Within transition-state theory on HSE06-D3(BJ)//r2SCAN+rVV10, MoOF4 adsorbed on a full inhibitor layer of aniline (bound by aniline + OH* → C6H6N* + H2O; 4.5 per nm²), less one molecule per cell, on amorphous Al2O3 with 7.2 OH per nm² (1.11 nm² cell, gas at 10 Pa) (remark: not checked against measurements; its electronic state is in doubt; one patch of a glass that a learned potential made; the adsorbed precursor has a lower state, perhaps behind a barrier; the slab has a lower form; with estimated vibrations) is found to have a lg θeq for molecular adsorption at 400 °C, with no reactions considered of -6.6.
Within transition-state theory on ωB97M-V//r2SCAN+rVV10, (benzene)(1,3-cyclohexadiene)ruthenium adsorbed on model SiOCH: methylated a-SiO2, 2.8 Si-CH3 nm⁻², 1.4 OH nm⁻² (1.45 nm² supercell, gas pressure 10 Pa) (remark: not checked against measurements; one patch of a glass that a learned potential made; the slab may have a lower form) is found to have a lg θeq for molecular adsorption at 250 °C, with no reactions considered of -6.3.
Within transition-state theory on optB88-vdW//r2SCAN+rVV10, bis(ethylcyclopentadienyl)ruthenium adsorbed on a full inhibitor layer of trichloro(propyl)silane (bound by Si(nPr)Cl3 → SiC3H7Cl2* + Cl*; 1.7 per nm²), less one molecule per cell, on bare TiN(100) slab (1.78 nm² supercell, gas pressure 10 Pa) (remark: not checked against measurements; with estimated vibrations) is found to have a lg θeq for molecular adsorption at 250 °C, with no reactions considered of 0.0.
HfCl4 adsorbed on a full inhibitor layer of methanesulfonic acid (bound by MeSO3H + NH2* → CH3SO3* + NH3; 3.4 per nm²) on non-crystalline Si3N4 with 4.3 surface NH2 and 4.3 surface NH per square nanometer (1.16 nm² supercell, gas pressure 10 Pa) was studied in transition-state theory on optB88-vdW//r2SCAN+rVV10 (remark: not checked against measurements; one patch of a glass that a learned potential made; the slab has a lower form; with estimated vibrations), where its lg θeq for molecular adsorption at 250 °C, with no reactions considered equals -0.4.
Within transition-state theory on optB88-vdW//r2SCAN+rVV10, trichloro(cyclopentadienyl)hafnium adsorbed on amorphous HfO2 with 6.7 OH/nm² (1.19 nm² supercell, gas pressure 10 Pa) (remark: not checked against measurements; one patch of a glass that a learned potential made) is found to have a lg θeq for molecular adsorption at 250 °C, with no reactions considered of 0.0.
Within transition-state theory on optB88-vdW//r2SCAN+rVV10, tetrakis(dimethylamido)hafnium adsorbed on a full inhibitor layer of benzenethiol (bound by PhSH → C6H5* + S* + ½ H2; 1.9 per nm²) on bare ruthenium(0001) (1.57 nm² supercell, gas pressure 10 Pa) (remark: not checked against measurements; with estimated vibrations) is found to have a lg θeq for molecular adsorption at 250 °C, with no reactions considered of -6.2.
Within transition-state theory on r2SCAN+rVV10, MoCl5 adsorbed on a full inhibitor layer of isopropanol (bound by iPrOH → C3H7O* + ½ H2; 3.9 per nm²), less one molecule per cell, on bare molybdenum(110) (1.54 nm² supercell, gas pressure 10 Pa) (remark: not checked against measurements; the inhibitors move aside, over an unknown barrier; with estimated vibrations) is found to have a lg θeq for molecular adsorption at 400 °C, with no reactions considered of 0.0.
Within transition-state theory on r2SCAN+rVV10, tetrakis(dimethylamido)hafnium adsorbed on a full inhibitor layer of acetic acid (bound by AcOH → C2H3O2* + ½ H2; 6.7 per nm²) on bare copper(111) (1.48 nm² supercell, gas pressure 10 Pa) (remark: not checked against measurements; with estimated vibrations) is found to have a lg θeq for molecular adsorption at 250 °C, with no reactions considered of -10.5.
Bis(tert-butylimido)bis(dimethylamido)molybdenum adsorbed on a full inhibitor layer of bis(dimethylamino)dimethylsilane (bound by SiMe2(NMe2)2 → SiC4H12N* + C2H6N*; 1.3 per nm²), less one molecule per cell, on bare tungsten(110) (1.48 nm² supercell, gas pressure 10 Pa) was studied in transition-state theory on rev-vdW-DF2//r2SCAN+rVV10 (remark: not checked against measurements; with estimated vibrations), where its lg θeq for molecular adsorption at 250 °C, with no reactions considered equals -7.8.
Within transition-state theory on HSE06-D3(BJ)//r2SCAN+rVV10, MoO2Cl2 adsorbed on a full inhibitor layer of trimethoxy(propyl)silane (bound by Si(nPr)(OMe)3 + H* → SiC5H13O2* + CH4O; 2.0 per nm²), less one molecule per cell, on amorphous TiO2 with 4.1 OH/nm² (1.46 nm² supercell, gas pressure 10 Pa) (remark: not checked against measurements; one patch of a glass that a learned potential made; with estimated vibrations) is found to have a lg θeq for molecular adsorption at 400 °C, with no reactions considered of -2.4.
Within transition-state theory on optB88-vdW//r2SCAN+rVV10, 3-hexyne adsorbed on amorphous MoO3 slab with a surface OH density of 4.1 per nm², modeling the native oxide on molybdenum (1.46 nm² supercell, gas pressure 10 Pa) (remark: not checked against measurements; one patch of a glass that a learned potential made) is found to have a lg θeq for molecular adsorption at 250 °C, with no reactions considered of -6.6.
Within transition-state theory on rev-vdW-DF2//r2SCAN+rVV10, bis(cyclopentadienyl)ruthenium adsorbed on bare C54 TiSi2(001) surface (1.57 nm² supercell, gas pressure 10 Pa) (remark: not checked against measurements; includes a rearrangement of the surface; the adsorbed molecule has a nearly broken bond; the slab has a lower form) is found to have a lg θeq for molecular adsorption at 250 °C, with no reactions considered of 0.0.